First-principles data

gaseous CoEt(CO)4, name: tetracarbonyl(ethyl)cobalt | binary-encounter-Bethe (BEB) theory on G0W0 levels//ωB97X-D3(BJ) (remark: not checked against measurements) | total electron-impact ionization cross section Q_ion(10 eV) 0.276 Å² | total electron-impact ionization cross section Q_ion(12 eV) 0.892 Å² | total electron-impact ionization cross section Q_ion(15 eV) 2.10 Å² | total electron-impact ionization cross section Q_ion(20 eV) 5.80 Å² | total electron-impact ionization cross section Q_ion(30 eV) 12.5 Å² | total electron-impact ionization cross section Q_ion(50 eV) 18.9 Å²
gaseous PbBr3, name: lead tribromide | binary-encounter-Bethe (BEB) theory on G0W0 levels//ωB97X-D3(BJ) (remark: not checked against measurements; too low, as an outer core shell is left out) | total electron-impact ionization cross section Q_ion(10 eV) 0.0448 Å² | total electron-impact ionization cross section Q_ion(12 eV) 1.08 Å² | total electron-impact ionization cross section Q_ion(15 eV) 4.46 Å² | total electron-impact ionization cross section Q_ion(20 eV) 9.00 Å² | total electron-impact ionization cross section Q_ion(30 eV) 14.2 Å² | total electron-impact ionization cross section Q_ion(50 eV) 17.2 Å²